formula; system; method; remark; log10 of the equilibrium fractional coverage by the intact molecule, ignoring reactions (250 °C)
hydroxylated monoclinic ZrO2(-111), with 4.5 bridging OH per nm²; pyridine adsorbed, 1.33 nm² cell, gas at 10 Pa; transition-state theory on ωB97M-V//r2SCAN+rVV10; "not checked against measurements; includes a rearrangement of the surface"; -1.7